formula  space group  case  theory  result
ZnNaSO4F  C2/c, #15  N atom occupying an O lattice site (N_O) (site 2 of 2), 1 in every 16 substituted  HSE06 hybrid DFT  computed maximum gap around the Fermi energy 2.958 eV; computed E_LUMO − E_HOMO 2.708 eV; net spin magnetization integrated over the cell 1 μ_B; maximum local spin moment 0.539 μ_B
orthorhombic ZnSiN2  -  Pd atom occupying a Si lattice site (Pd_Si), 1 in every 8 substituted  r2SCAN meta-GGA  computed maximum gap around the Fermi energy 1.669 eV; computed E_LUMO − E_HOMO 0.365 eV
SrClBr  Pm, #6  -  r2SCAN meta-GGA  computed maximum gap around the Fermi energy 5.400 eV; computed E_LUMO − E_HOMO 5.400 eV
ordered MgPbSe1.5Te0.5  P1, #1  neutral Mg-on-Pb antisite (Mg_Pb) (next to 5 Se and 1 Te), simulation box of 32 atoms  DSH  computed maximum gap around the Fermi energy 1.722 eV; computed E_LUMO − E_HOMO 1.722 eV